First-principles data

BLYP gives CdPbTe₂(112̄0) (R3̄m) (9.0 Å thin film) a computed energy gap of 0.73 eV. AM05 predicts that demicheleite-(I) (bismuth thioiodide) (Pnma) has a computed energy gap of 1.82 eV. Measurements on BiSI (Pnma) find an optical gap of 1.64 eV (optical absorption). HSE06@PBE predicts that C₂HfSi (P3m1) has a computed energy gap of 1.90 eV. HSE06@PBE gives an atomically thin sheet of ordered AlSe₀.₅S₀.₅ (P3m1) (thickness 1 layer) a computed energy gap of 2.86 eV. GGA-PBEsol predicts that nickel (Ni) has a computed energy gap of 0.00 eV. Experiment gives it a band gap of 0 eV (a metal, no gap). HSEsol gives an atomically thin sheet of ordered Sb₂Se₀.₅Te₂.₅ (P2/m) (2 layers thick) a computed energy gap of 0.68 eV. optB86b-vdW predicts that the (010) surface of WMoIn2As2 (C2/m) (8.3 Å film) has a computed energy gap of 0.00 eV. GGA-PBE gives Al₂BInSb₄(112̄0) (R3m) (10.5 Å thin film) a computed energy gap of 0.33 eV.